ZrCu [P4/nmm] | PBEsol | near-Fermi-level density of states (DOS, window half-width ≈ 0.2 eV): 0.591 states/eV per atom | average Fermi velocity: 4.728 10⁵ m/s
MgCdTe2 [P3m1], biaxially strained by +0.75% in the (0001) plane | HSE06@PBE | calculated minimum direct band gap: 2.081 eV
MnFeAs [P4/nmm] | r2SCAN (remark: doubtful: it includes the strain energy of another functional's geometry) | E_form: -0.14 eV per atom
MnAlP2S6, sheet | PBEsol | avg. NN distance rNN: 2.150 Å | thickness between the outermost atoms: 3.062 Å | lattice constant a: 5.900 Å | mean bond length between the Mn site and its 6 nearest neighbours: 2.514 Å